Calculated properties

ruthenium adatom on tungsten (100)
functional: transition-state theory on RPBE with r2SCAN+rVV10's prefactor
remark: the same calculation in r2SCAN+rVV10 missed its lab check on barriers
adatom hop rate per path along the second-easiest diffusion direction at 25 °C: 3.3e-12 s⁻¹
adatom hop rate per path along the second-easiest diffusion direction at 100 °C: 2.1e-07 s⁻¹
adatom hop rate per path along the second-easiest diffusion direction at 250 °C: 0.060 s⁻¹
adatom hop rate per path along the second-easiest diffusion direction at 400 °C: 65 s⁻¹